At the HSE06 level, a Si dangling bond (backed by one Ge, one O and one Si) with added OH near the interface of HfO2/SiO2 on Si0.5Ge0.5(001) strained to Si (0.6 Å into the Si0.5Ge0.5 from interface 1, the upper (001) face of Si0.5Ge0.5 against SiO2) (remark: one site in one model; shallow levels aren't counted; a lower structure may be missing) shows a q (E_VBM ≤ E_F ≤ E_CBM, Si0.5Ge0.5) of 0.00 e.

At the r2SCAN level, V_O near the interface of SiO2 on Si0.5Ge0.5(001), Si0.5Ge0.5 lattice-matched in plane to Si (0.3 Å from the interface 1 plane, in Si0.5Ge0.5, coordinated to 2 Si) (remark: one site in one model; shallow levels aren't counted) shows a q (E_VBM ≤ E_F ≤ E_CBM, Si0.5Ge0.5) of 0.00 e.